First-principles data

When monoclinic O12Pm5Re2 (space group C2/m, monoclinic) is calculated with r2SCAN, the heat of formation is -3.08 eV atom⁻¹.
We ran r2SCAN on La12Al7Si (space group I4/mcm) and found that its heat of formation is -0.39 eV atom⁻¹.
When RbCoTiS3 (space group P21/m) is calculated with r2SCAN, the heat of formation is -1.29 eV atom⁻¹.
When tetragonal Cu6HfSi2 (space group P4/mmm, tetragonal) is calculated with r2SCAN, the heat of formation is -0.21 eV atom⁻¹.
We ran r2SCAN on tetragonal La4O7Se3Si2 (space group I4_1/amd, tetragonal) and found that its heat of formation is -3.16 eV atom⁻¹.
We ran r2SCAN on orthorhombic AcNaO3Pd (space group Immm, orthorhombic) and found that its heat of formation is -2.12 eV atom⁻¹.
When C10H16N10S2Zn (space group C2/c) is calculated with r2SCAN+rVV10, the heat of formation is -0.06 eV atom⁻¹.
We ran r2SCAN on hexagonal Co3InSn2 (space group P6/mmm, hexagonal) and found that its heat of formation is 0.03 eV atom⁻¹.
When monoclinic Cu7Rh3 (space group C2/m, monoclinic) is calculated with r2SCAN, the heat of formation is 0.06 eV atom⁻¹.
When tetragonal Au3Ga4NiY2 (space group P-4m2, tetragonal) is calculated with r2SCAN, the heat of formation is -0.64 eV atom⁻¹.
When tetragonal Ce3N6W2 (space group I4/mmm, tetragonal) is calculated with r2SCAN, the heat of formation is -1.31 eV atom⁻¹.
When monoclinic GdO6VYb2 (space group C2/m, monoclinic) is calculated with r2SCAN+U, the heat of formation is -3.24 eV atom⁻¹.
When tetragonal Pd12SbSc3 (space group P4/mmm, tetragonal) is calculated with r2SCAN, the heat of formation is -0.75 eV atom⁻¹.
We ran r2SCAN on hexagonal B4NbSc (space group P6/mmm, hexagonal) and found that its heat of formation is -0.94 eV atom⁻¹.
We ran r2SCAN+U+rVV10 on monoclinic Cl12Cs2Cu3Pu (space group C2/m, monoclinic) and found that its heat of formation is -1.43 eV atom⁻¹.
When La2CuScS5 (space group Pnma) is calculated with r2SCAN, the heat of formation is -2.09 eV atom⁻¹.
When orthorhombic AuLa2Mg4Rh (space group Amm2, orthorhombic) is calculated with r2SCAN, the heat of formation is -0.52 eV atom⁻¹.
When Ti4CuAuN2 (space group P-6m2) is calculated with r2SCAN, the heat of formation is -1.10 eV atom⁻¹.
We ran r2SCAN on tetragonal GaMg2Zn (space group P4/mmm, tetragonal) and found that its heat of formation is -0.09 eV atom⁻¹.
We ran r2SCAN on tetragonal Rh2SrZn2 (space group I4/mmm, tetragonal) and found that its heat of formation is -0.37 eV atom⁻¹.
When triclinic Cl8Cu2KTe (space group P-1, triclinic) is calculated with r2SCAN+U+rVV10, the heat of formation is -0.95 eV atom⁻¹.
We ran r2SCAN+U on monoclinic MgO6Si2V (space group C2/c, monoclinic) and found that its heat of formation is -2.94 eV atom⁻¹.
When triclinic C14H20MnN2O10 (space group P-1, triclinic) is calculated with r2SCAN+rVV10, the heat of formation is -0.59 eV atom⁻¹.
When LaNiScS3 (space group P21/m) is calculated with r2SCAN, the heat of formation is -1.91 eV atom⁻¹.
We ran r2SCAN on YPdGe3 (space group Cmmm) and found that its heat of formation is -0.59 eV atom⁻¹.
When hexagonal InZr5 (space group P-62m, hexagonal) is calculated with r2SCAN, the heat of formation is -0.13 eV atom⁻¹.
We ran r2SCAN+rVV10 on C5H6LiN3O3 (space group P21/c) and found that its heat of formation is -0.58 eV atom⁻¹.
We ran r2SCAN on MgGeN2 (space group Cm) and found that its heat of formation is -0.64 eV atom⁻¹.
When monoclinic B8EuH4O15 (space group P2_1, monoclinic) is calculated with r2SCAN, the heat of formation is -2.36 eV atom⁻¹.
We ran r2SCAN on MgZnAl2 (space group Pnma) and found that its heat of formation is 0.00 eV atom⁻¹.
When monoclinic Ba3C4Co (space group C2/m, monoclinic) is calculated with r2SCAN, the heat of formation is -0.07 eV atom⁻¹.
When ZrTaAl6 (space group P4/mmm) is calculated with r2SCAN, the heat of formation is -0.43 eV atom⁻¹.